* a-InGaZnO4 (cooling rate 270 K/ps), O atom (bonded to 1 In and 3 Zn; 3.60 Å from the defect) at interstitial H (charge -1; as H on metal; nearest metals Zn at 1.6 Å, Ga at 2.4 Å, Ga at 2.6 Å, Zn at 3.3 Å and Zn at 3.4 Å): LAK on r2SCAN geometries (remark: such values missed their lab check; a learned potential made the glass; usually not the lowest form at this charge; includes a lasting rearrangement of the glass) ¹⁷O NMR quadrupolar coupling parameter C_Q 1.91 MHz